Crystal	Space group	System	Functional	Remark	Result
the reaction SiHCH3* → SiCH3* + H* on Si-terminated C54-TiSi2(111)	-	-	harmonic transition-state theory on RPBE//rev-vdW-DF2	-	log10 of the forward rate constant in s⁻¹ (200 °C) 7.6; log10 of the forward rate constant in s⁻¹ (300 °C) 8.5; log10 of the forward rate constant in s⁻¹ (400 °C) 9.2; log10 of the backward rate constant in s⁻¹ (300 °C, per site at unit coverages) 9.5
monoclinic HfO2	P21/c	interstitial P	DD-RSH-CAM	a lower state may be missing; this method missed its lab check	highest stable charge 5 e; lowest stable charge -3 e
[Ni(C₆H₁₂NO₄)(H₂O)₂]⁺ dissolved in water	-	octahedral, triplet, ligand bound by 2 alcohol OH, 1 amine N and 1 carboxyl O, protonated at coordinated alcohol O ×2; ligand, in any protonation state: bicinate	ωB97M-V/SMD//B3LYP-D4 with no outer waters	-	HOMO energy -9.412 eV; LUMO energy (may be a diffuse state) 0.598 eV; continuum solvation energy -363.3 kJ/mol; dipole moment (about the center of mass) 15.04 D
neutral Ne atom interacting with a neutral Co atom in vacuum	-	unrestricted formalism, lowest electronic state obtained	scalar-relativistic r2SCAN	-	expectation value of S² (1.6 Å apart) 3.76; expectation value of S² (1.8 Å apart) 3.76; expectation value of S² (2 Å apart) 3.76; expectation value of S² (2.2 Å apart) 3.76; expectation value of S² (2.4 Å apart) 3.76; expectation value of S² (2.6 Å apart) 3.76
the gas-phase ion-pair formation e⁻ + Ti(iPr)(OMe)3 → Ti(OMe)3⁺ + iPr⁻ + e⁻	-	-	B2GP-PLYP-D3(BJ)//ωB97X-D3(BJ)	not checked against measurements	thermochemical threshold energy at 0 K 8.99 eV
gas-phase dissociative ionization e⁻ + In(CH2Ph)Cl2 → InCl2 + CH2Ph⁺ + 2 e⁻	-	-	PBE0-D3(BJ)//ωB97X-D3(BJ)	not checked against measurements	thermochemical threshold energy at 0 K 9.32 eV
amorphous Si₃N₄, surface groups: 4.3 NH₂/nm² + 4.3 NH/nm²	-	reaction N-H* + MoO2Br2 → N-MoO2Br* + HBr, cell footprint 1.16 nm², gas pressure set to 10 Pa	transition-state theory on r2SCAN+rVV10	this method missed its lab check on sticking probabilities; its edge-sharing tetrahedra may be unusually reactive; one patch of a glass that a learned potential made; the slab has a lower form; with estimated vibrations	log10 of the prefactor of the reaction from the adsorbed state in s⁻¹ (250 °C) 12.1; log10 of the rate constant of the reaction from the adsorbed state in s⁻¹ (250 °C) 8.1
neutral Cl atom interacting with a neutral Te atom in vacuum	-	lowest state found, E(AB) − E(A) − E(B)	scalar-relativistic r2SCAN	not checked against measurements	interaction energy (2 Å apart) -1.545 eV; interaction energy (2.2 Å apart) -2.705 eV
reaction MoF₅(g) + 13/2 SiH₂Cl₂(g) → MoSi₂(s) + 13/4 SiCl₄(g) + 5/4 SiF₄(g) + 13/2 H₂(g)	-	-	RPBE//rev-vdW-DF2	this method missed its lab check, putting depositions too far uphill	electronic reaction energy -6.20 eV; reaction free energy with each gas at 1 bar (200 °C) -7.22 eV; reaction free energy with each gas at 1 bar (300 °C) -7.39 eV; reaction free energy with each gas at 1 bar (400 °C) -7.57 eV
reaction Ru(C6H6)(chd)* → Ru(cyclo[CH2CHCHCHCHCH])(C6H6)* + H* on Ru(0001) precovered with 7.5 NH per nm²	-	1.59 nm² cell, chd: 1,3-cyclohexadiene	RPBE//rev-vdW-DF2	it binds differently on the clean surface	energy of the transition state less that on the clean surface, both relative to the gas 0.65 eV
amorphous Al₂O₃ with 7.2 OH per 100 Å² of surface	-	Mo(CO)6 adsorbed on a full inhibitor layer of butanoic acid (bound by nPrCOOH + OH* → C4H7O2* + H2O; 4.5 per nm²), cell footprint 1.11 nm², gas pressure set to 10 Pa	transition-state theory on HSE06-D3(BJ)//r2SCAN+rVV10	not checked against measurements; one patch of a glass that a learned potential made; the slab has a lower form; with estimated vibrations	log10 of the equilibrium fractional coverage by the intact molecule, ignoring reactions (250 °C) -8.5
gas-phase dissociative electron attachment e⁻ + Nb(NtBu)Br3 → NbBr3 + NtBu⁻	-	-	r2SCAN-D4//ωB97X-D3(BJ)	not checked against measurements; the double hybrid and the other functionals disagree	thermochemical threshold energy at 0 K 5.29 eV
low-cristobalite SiO₂ (101) facet terminated by single silanols at 4.9/nm²	-	C atom (in C6H19N3OTa; bonded to 3 H and N; one of 6 alike) of the adsorbed product of the step O-Ta(NMe2)4* + H2O → O-Ta(NMe2)3(OH)* + HNMe2 (earlier: Ta(NMe2)5 binds at O-H and loses NMe2 as HNMe2), surface concentration Γ = 0.61 nm⁻²	HSE06 ΔSCF on r2SCAN+rVV10 geometries	its lab check passed, but had no case like this; the product may have lower forms	core-level C 1s binding energy (from the vacuum level of the adsorbate-free surface, calibrated to one measured line) 291.29 eV
a-In–Ga–Zn–O with cation ratio In:Ga:Zn = 10:1:1	-	In atom (bonded to 5 O at 2.08 to 2.23 Å) (the lower in coupling of 2 such), no defects, quench #4	HSE06 on r2SCAN geometries	such values missed their lab check, which had only other elements; a learned potential made the glass	quadrupole coupling C_Q of ¹¹⁵In -193 MHz
polar orthorhombic (Pca21) ZrO2 with Ca on 3.12% of the cation sites, compensating vacancies on 1.56% of the O sites and uncompensated vacancies on 3.12% of the O sites	-	stress-free, one quasi-random Zr31CaO61 cell	DFT (LDA)	not checked against measurements	Hill bulk modulus 213 GPa; Hill shear modulus 96 GPa
layer of F adatoms on RuSi(110) (CsCl structure, mixed Ru+Si termination)	-	surface cell area 0.97 nm²	RPBE//rev-vdW-DF2	not checked against measurements; the surface itself rearranges	mean formation energy per adsorbate (12.3 per nm², against F2(g)) -2.94 eV